DFT results

CH2CCC* dissociation into CH2C* and C2* on the Ni/Si-terminated NiSi(111) surface was studied in harmonic transition-state theory on r2SCAN+rVV10//rev-vdW-DF2 (remark: the same calculation in rev-vdW-DF2 missed its lab check on barriers; the surface itself rearranges; the barrier may be far too high, as the path may not begin at the reactant's lowest pose), where its log10 k_f(200 °C) in s⁻¹ equals -9.1, its log10 k_f(300 °C) in s⁻¹ equals -5.0, its log10 k_f(400 °C) in s⁻¹ equals -2.1 and its log10 of the reverse rate constant in s⁻¹ at 300 °C, per site at unit coverages equals -1.2.

the Langmuir–Hinshelwood step RuF5* + AlH3* → AlH3F* + RuF4* on Ru(0001) was studied in RPBE//rev-vdW-DF2 (remark: this method puts whole depositions too far uphill), where its ΔE_rxn (species adsorbed separately) equals -2.24 eV.

polar orthorhombic (Pca21) Hf0.5Zr0.5O2 with Ca on 3.12% of the cation sites and compensating vacancies on 1.56% of the O sites ((111) layer under equibiaxial strain of -3%, one Zr16Hf15CaO63 special quasi-random cell, domain-wall-free polarization reversal through the tetragonal phase) was studied in PBEsol (remark: the same calculation in r2SCAN+rVV10 missed its lab check; real films switch at far lower fields), where its intrinsic coercive field from the maximum slope of the switching path, forward equals 10.4 MV/cm and its ideal coercive field from the steepest point of the switching energy profile, backward equals 8.3 MV/cm.

the conversion of adsorbed CH3C(CH2)N and adsorbed oxygen into adsorbed CH3C(CH)N and adsorbed OH on Co(0001) was studied in optB88-vdW//rev-vdW-DF2 (remark: not checked against measurements), where its ΔE_rxn (species adsorbed separately) equals 0.31 eV.

Within HSE06, interstitial nickel in 4H-silicon carbide (4H polytype, charge +2, spin 1, about C3v symmetry, nucleus: Si with 4 C at 1.85 to 1.94 Å and 1 Ni at 2.56 Å, 2.56 Å from the atom with the most spin, mean of 3 alike) (remark: the isotropic part lacks core polarization) is found to have a ²⁹Si isotropic hyperfine coupling constant of -3.71 MHz and an axial spin-dipolar term b of the ²⁹Si A-tensor (A∥ = a_iso + 2b) of -0.96 MHz.

Within optB88-vdW//rev-vdW-DF2, the reaction cyclo[C(CH2CH3)CHCH(O)CHCHCH]* → PhEt* + O* on Mo(111) (PhEt: ethylbenzene) (remark: the same calculation in rev-vdW-DF2 missed its lab check) is found to have a transition-state energy relative to the adsorbed reactant of 0.20 eV.

Within r2SCAN+rVV10, an unsupported 2-cation-layer (111) slab cleaved from ferroelectric o-HfO2 (Pca21) (polar c axis, coverage of 4 H2O per 45 Å² on each face) (remark: not checked against measurements) is found to have a cation layer 1–2 spacing change vs. bulk (layer 1 at the positive polar face) of 1.4 %.

Within PBEsol, antipolar orthorhombic (Pbca) ZrO2 with Ce on 6.25% of the cation sites (clamped to the polar phase's (111) plane at -1% biaxial strain, in its own lowest orientation, one quasi-random Zr30Ce2O64 cell) (remark: not checked against measurements) is found to have a min(a_pc, b_pc, c_pc) of 5.043 angstrom, a second-longest pseudocubic lattice parameter of 5.078 angstrom and a longest pseudocubic axis of 5.244 angstrom.

Within r2SCAN+rVV10, the etch step (*O)2ZrF2 + HCl(g) → (*O)ZrClF2···*OH (HCl adding across the Zr-O back bond; once the site has reacted with 1 HF; Zr in place of the reacting Si atom; the site also has a dative bond to *OH) on single-silanol-terminated (101) surface of α-cristobalite SiO2 with a hydroxyl density of 4.9 nm⁻² (1.63 nm² supercell) (remark: not checked against measurements) is found to have a reactant adsorption energy (negative if bound) of -0.46 eV, a reaction energy ΔE_r (product relative to isolated reactants) of -0.61 eV and a product energy relative to the separated reactants at the best site found of -0.74 eV.

Within r2SCAN, a complex of a niobium substitutional on tungsten and a nitrogen substitutional on selenium in 2H-tungsten diselenide in P63/mmc (2H polytype, at the measured lattice, charge 0, Cs symmetry, local vibrational mode: the 3rd highest of 3) is found to have a fractional contribution of the defect's nitrogen atom to the kinetic energy of the mode of 0.97 and an inclination to the c axis of the motion of the nitrogen atom in the defect of 86 deg.

Ti randomly substituted for Si in TiSi2 (titanium disilicide) in Cmcm (c = 6.1/100 per lattice site, or 9% relative to Si sites only) was studied in PBEsol, where its atomic RMSD from ideal lattice sites equals 0.15 angstrom and its largest principal strain against the perfect crystal at equal volume (in any cell, uncertain by up to 2 points) equals 2.7 %.

a 2-atom Ru cluster on β-Si3N4(10-10) with 4.5 NH2 and 4.5 NH per nm² (no chemical reaction with the support) was studied in PBEsol (remark: the same calculation in r2SCAN+rVV10 missed its lab check; may include a change of the surface itself; a lower flat form between the capping groups may have been missed), where its energy of the heaped or upright form less the flat-lying form equals 0.04 eV.